Calculated properties

diamond cubic Si in Fd-3m, Se on Si's site, neutral, 1e20 defects/cm³; r2SCAN + T-matrix and Boltzmann transport (remark: this method missed its lab check; rough, as its electronic state depends on the k-points; sensitive to a small gap between the defect's levels); lattice contribution to the thermal conductivity at 200 K 94.3 W m⁻¹ K⁻¹; lattice contribution to the thermal conductivity at 400 K 53.4 W m⁻¹ K⁻¹; lattice contribution to the thermal conductivity at 600 K 38.4 W m⁻¹ K⁻¹
B3 AlSb, hydrogen interstitial, +1 charge state, 1 × 10²⁰ defects per cm³, excluding phonon scattering by free carriers; PBEsol (partly with r2SCAN force constants) + T-matrix and Boltzmann transport (remark: the same calculation in r2SCAN missed its lab check on dopants that give free carriers; the defect's scattering is probably a little low; rough, as an atom is too loosely held to be harmonic); lattice contribution to the thermal conductivity at 200 K 33.8 W m⁻¹ K⁻¹; lattice contribution to the thermal conductivity at 400 K 18.4 W m⁻¹ K⁻¹; lattice contribution to the thermal conductivity at 600 K 12.5 W m⁻¹ K⁻¹
wurtzite ZnO in P63mc, Pt on Zn's site, neutral, 2 unpaired electrons, Pt relaxed off the site, 1e20 defects/cm³, averaged over directions; HSE06 (partly with r2SCAN force constants) + T-matrix and Boltzmann transport (remark: the same calculation in r2SCAN missed its lab check; leaves out scattering by the defect's spin or reorientation); lattice contribution to the thermal conductivity at 200 K 31.6 W m⁻¹ K⁻¹; lattice contribution to the thermal conductivity at 400 K 19.2 W m⁻¹ K⁻¹; lattice contribution to the thermal conductivity at 600 K 13.6 W m⁻¹ K⁻¹